Q: What does PBEsol give for L21 TiCu2Al (-0.8% biaxial strain in the (001) plane)?
A: The lowest optical phonon at the zone centre (negative if imaginary) is 143.9 cm⁻¹.

Task: estimate the r2SCAN+D3(BJ) result for Br2ICl (space group #12) (-1.5% biaxial strain in the (001) plane).
Answer: lowest optical phonon at the zone centre (negative if imaginary) 35.45 cm⁻¹

Task: estimate the r2SCAN result for Sr2CuO3 (space group Immm) (+1% biaxial strain in the (010) plane).
Answer: lowest optical phonon at the zone centre (negative if imaginary) 117.6 cm⁻¹

Q: What does PBEsol give for CuAuZnGeTe4 (space group #82)?
A: The lowest optical phonon at the zone centre (negative if imaginary) is 36.28 cm⁻¹.

Q: What does HSE06 give for Ba2CuAuO4 (space group #123)?
A: The lowest optical phonon at the zone centre (negative if imaginary) is 69.22 cm⁻¹.

Task: estimate the HSE06 result for ZrCoNiZn (space group #216).
Answer: lowest optical phonon at the zone centre (negative if imaginary) 167.2 cm⁻¹

Task: estimate the r2SCAN result for K4IClBr2 (space group #82).
Answer: lowest optical phonon at the zone centre (negative if imaginary) 31.53 cm⁻¹, mean electronic relative permittivity 2.023, long-wavelength refractive index (mean over directions) 1.422 and birefringence (extraordinary less ordinary index) -0.002

Task: estimate the SevenNet-0+D3(BJ) (machine-learned potential) result for K2Mg2Si2O7 (space group #162) (at 3 GPa).
Answer: lowest optical phonon at the zone centre (negative if imaginary) 144.4 cm⁻¹

Q: What does HSE06 give for SrPdP (space group #109) (-1% uniaxial strain along [100])?
A: The lowest optical phonon at the zone centre (negative if imaginary) is 93.77 cm⁻¹.

Q: What does PBEsol give for Sr2MoWO6 (space group #2)?
A: The lowest optical phonon at the zone centre (negative if imaginary) is 13.73 cm⁻¹.

Task: estimate the PET-MAD-S 1.6 (machine-learned potential) result for AuCuF6 (space group #148).
Answer: lowest optical phonon at the zone centre (negative if imaginary) 90.75 cm⁻¹

Task: estimate the PBEsol result for IrAl6Si2 (space group P-62m).
Answer: lowest optical phonon at the zone centre (negative if imaginary) 116.4 cm⁻¹, resistivity from phonons at 300 K (in the basal plane) 18.26 μΩ cm, resistivity from phonons at 300 K (along c) 8.228 μΩ cm, electron-phonon coupling constant λ 0.313 and electrons' mean free path at 300 K 14.18 nm

Q: What does PET-OMAD-S (machine-learned potential) give for Pd2CuSn4 (space group #166) (+3.6% shear strain between [0001] and [1-100])?
A: The lowest optical phonon at the zone centre (negative if imaginary) is 55.10 cm⁻¹.

Q: What does PBEsol give for cubic indium(III) phosphide (space group #216) (+3.6% shear strain between [110] and [001])?
A: The lowest optical phonon at the zone centre (negative if imaginary) is 292.8 cm⁻¹.

Q: What does PBEsol give for B3As2Sb (space group #119) (+2.25% shear strain between [001] and [110])?
A: The lowest optical phonon at the zone centre (negative if imaginary) is 132.0 cm⁻¹, the mean lattice thermal conductivity at 300 K is 279.4 W/(m K), the lattice thermal conductivity across the c axis at 300 K is 337.4 W/(m K) and the mean lattice thermal conductivity at 300 K with a single isotope of each element is 335.0 W/(m K).

Q: What does r2SCAN give for Ag3Cd2BiO6 (space group #12) (-3% biaxial strain in the (010) plane, other dimensions held)?
A: The lowest optical phonon at the zone centre (negative if imaginary) is 22.06 cm⁻¹.